Simulation summary

[transition-state theory on rev-vdW-DF2//r2SCAN+rVV10 (no better than guessing on published processes)] clean Cu(111) vs. amorphous HfO2 with 6.7 OH/nm², initial uptake of methoxo(methyl)bis(methylcyclopentadienyl)hafnium after the inhibitor butylphosphonic acid (100 Pa; a layer with a one-molecule gap in each cell wherever it stays), precursor partial pressure 10 Pa (remark: this method missed its lab check on sticking probabilities; first steps on ideal surfaces, not a film's selectivity; one patch of a glass that a learned potential made; this approach missed its lab check on selectivity; uptake on Cu(111) may be too low; uptake on HfO2 is rough): orders of magnitude by which uptake on Cu(111) is faster than on HfO2 at 150 °C = -24.5, orders of magnitude by which uptake on Cu(111) is faster than on HfO2 at 250 °C = -20.1, orders of magnitude by which uptake on Cu(111) is faster than on HfO2 at 350 °C = -17.2